Calculated properties

- LaPt2Ge [Pnma]: PBEsol elastic Debye temperature 209.5 K
- V3AlN [Cmcm, no. 63]: PBEsol elastic Debye temperature 586.8 K